First-principles data

| Formula | System | Method | Remark | Domain-wall energy [mJ/m²] | Areal energy barrier for the whole domain wall to move by one step, oxygen not leaving its cation tetrahedron [mJ/m²] |
|---|---|---|---|---|---|
| the 180° domain wall on (010) in polar orthorhombic (Pca21) HfO2 | with the tetragonal pattern reversed and the polar layers in register, which is locally Pbca, strained across the polar axis by -1.5% along a and 0% along b | HSE06 on r2SCAN+rVV10 geometries | not checked against measurements | -35.6 | 496.0 |